First-principles data

MoNb2Ta2C5 (Imm2, No. 44) was studied in PBEsol, where its DOS near E_F (about ±0.2 eV) equals 0.429 states/eV per atom.
Ti5Hf2N7 (C2/m, No. 12) (C2/m order with 43% unlike pairs) was studied in LDA (VWN), where its DOS near E_F (about ±0.4 eV) equals 0.388 states/eV per atom.